Calculated properties

Ta4N5 (space group I4/m, #87), migration of the Ge interstitial
functional: RPBE on r²SCAN geometries
remark: not checked against measurements; a lower path may be missing
activation energy for migration in the [001] direction: 3.25 eV
Em (3D), upper bound: 4.23 eV
solution energy at the highest saddle point, relative to bulk Ge: 8.21 eV

Zr (space group P63/mmc, #194), vacancy-assisted Zn migration, on Zr's site, paired with a vacancy of Zr
functional: PBEsol on r²SCAN geometries
remark: not checked against measurements
Em in the (001) plane: 0.88 eV
Em (3D), upper bound: 0.95 eV
E_saddle,max (solute hops) − E_min (solute–vacancy pair): 0.88 eV
vacancy–solute binding energy, positive for attraction: 0.03 eV

diffusion of the pair of substitutional Ti and a vacancy on Si sites in bulk tetragonal MoSi2
functional: PBEsol
remark: the same calculation in r2SCAN missed its lab check
Em: 1.11 eV

OsAl (space group Pm-3m, #221), vacancy-assisted Zn migration, on Al's site, paired with a vacancy of Al
functional: r2SCAN
remark: not checked against measurements; an upper bound; activation energies built on it missed their lab check
3D migration barrier: 4.10 eV
E_saddle,max (solute hops) − E_min (solute–vacancy pair): 2.22 eV